DFT results

Crystal & Symmetry & Case & Functional & Remark & Result \\
\hline
Au$_{4}$MgSr$_{2}$Ge$_{3}$ & C222 & Sn at the Ge position (SnGe) (4-fold site), site fraction 1/9 & MS-B86bl & doubtful: it includes the strain energy of another functional's geometry & substitutional energy -0.35 eV \\
Ru4Ni & Immm & (001) surface, 6.5 Å film & DFT (PBEsol) & - & D(E) averaged from about 0.2 eV below to about 0.2 eV above E$_{F}$ 1.230 states/eV per atom \\
Ti$_{3}$SiO$_{8}$ & P3m1 & - & rigid-ion Morse (force field) & doubtful: the cell and its end members may not have kept one structure & enthalpy of mixing ΔH$_{mix}$ from the P63/mmc end members SiO$_{2}$ and TiO$_{2}$ 21.09 meV/atom \\
ZnHgSSe & Pm & neutral Se-on-S antisite (SeS) (next to 1 Hg and 3 Zn), 32-site supercell, all Δμ = 0 relative to the elemental phases & PET-OMAD-S (machine-learned potential) & - & E$_{form}$ 0.11 eV \\